Compound & System & Functional & Remark & Result \\
\hline
step H$_2$O* → OH* + H* on TMM-precovered Ru(10$\bar{1}$5) (2.2 TMM/nm²) & 1.35 nm² cell, tmm: trimethylenemethane & r2SCAN+rVV10//rev-vdW-DF2 & the same calculation in rev-vdW-DF2 missed its lab check on clean surfaces' barriers; the layer rearranges into a lower form than its reference; the layer has a lower arrangement that the search missed; counts from the reactant's rearranged layer; the search may have missed a lower arrangement of the layer & activation barrier from the adsorbed reactant 0.69 eV \\
Si-Si bond cleavage in Si(SiH$_3$)(OH)$_2$-SiH$_3$ (a cluster model of silicon) by HF$_2$⁻ in aqueous solution & extra explicit waters: 2, etchant: 1 M, mechanism: associative & ωB97M-V/SMD//B3LYP-D4 & this method missed its lab check & Gibbs energy barrier at 25 °C (largest rise from the reactants or any minimum reached first) 51.7 kJ/mol; log10 of the Eyring rate per bond in s⁻¹ (25 °C, 1 mol/L of etchant) 3.7; log10 of the second-order Eyring rate constant per bond in L mol⁻¹ s⁻¹ (25 °C, dilute limit) 3.7 \\